Calculated properties

When a neutral nickel vacancy (next to 2 Fe, 8 Ni and 2 Os) in Fe1 Ni6 Os1 (C2/m) (32-atom cell, from the pure elements) is calculated with PET-OMat-S (machine-learned potential), the defect formation energy is 1.55 eV.
When neutral interstitial oxygen in Nb1 S2 Se6 W3 (P1) (24-atom cell, from the pure elements) is calculated with PBEsol (remark: doubtful: it includes the strain energy of another functional's geometry), the defect formation energy is -0.33 eV.
When a neutral mercury vacancy in Hg1 Na2 Sn1 (F-43m) (32-atom cell, from the pure elements) is calculated with PBEsol, the defect formation energy is 1.04 eV.
We ran PET-OMat-S (machine-learned potential) on a neutral Al vacancy (next to 8 Al, 3 Nb and 1 Ti) in TiNbAl6 (C2/m) (24-atom cell, from the pure elements) and found that its defect formation energy is 2.26 eV.
We ran SCAN on a neutral boron vacancy in As1 B2 P1 (P-4m2) (32-atom cell, from the pure elements) (remark: doubtful: it includes the strain energy of another functional's geometry) and found that its defect formation energy is 3.44 eV.
We ran SCAN on neutral interstitial fluorine in rock salt lead monoselenide (Fm-3m) (32-atom cell, Se-rich) (remark: doubtful: it includes the strain energy of another functional's geometry) and found that its defect formation energy is -2.08 eV.
We ran LDA on a neutral thallium vacancy in Bi1 Na6 Tl1 (R-3m) (32-atom cell, from the pure elements) (remark: doubtful: it includes the strain energy of another functional's geometry) and found that its defect formation energy is 0.57 eV.
When a neutral B vacancy in zinc-blende BP (F-43m) (32-atom cell, B-rich) is calculated with PBE+D3(BJ) (remark: doubtful: it includes the strain energy of another functional's geometry), the defect formation energy is 4.10 eV.